First-principles data

PET-OMAD-S (machine-learned potential) predicts that MoReS₂Te₂(110) surface (Imm2, #44) (15.0 Å film) has a surface energy of 0.59 J/m². DFT (PBE) predicts that Mg₃SeTe₂(101̄0) surface (P6₃mc, #186) (7.8 Å film) has a surface energy of 0.29 J/m². DFT (PBEsol) predicts that the (110) surface of TiGeSi (F222) (6.3 Å film) has a surface energy of 1.86 J/m². Experimentally, Pd (fcc, Fm-3m) has a mean surface energy of 2.1 J/m². PET-OMat-S (machine-learned potential) gives palladium(001) surface (9.9 Å film) a surface energy of 1.48 J/m². DFT (r2SCAN) predicts that palladium ditelluride(101̄0) surface (P3̄m1, #164) (10.6 Å film) (remark: doubtful: it includes the strain energy of another functional's geometry) has a surface energy of 0.36 J/m². r²SCAN+D3(BJ) predicts that Zn₂SSe(112̄0) surface (P3m1, #156) (7.8 Å film) has a surface energy of 0.55 J/m². DFT (PBEsol) gives a (111)-oriented surface of damiaoite (PtIn₂) (11.2 Å film) a surface energy of 0.98 J/m². DFT (LDA) predicts that L10 PdAu(110) surface (6.0 Å film) has a surface energy of 2.03 J/m². DFT (PBE) gives InGa₂As₃(010) surface (Imm2, #44) (12.2 Å film) a surface energy of 0.53 J/m². WC gives V₂CP MAX phase(112̄0) surface (4.6 Å film) (remark: doubtful: it includes the strain energy of another functional's geometry) a surface energy of 2.89 J/m². DFT (PBEsol) predicts that the (11-20) surface of Ba2Li2CS (P-6m2) (6.2 Å film) has a surface energy of 0.59 J/m². DFT (PBE) predicts that Zr₃Te₂S(101̄0) surface (R32, #155) (7.4 Å film) has a surface energy of 1.00 J/m².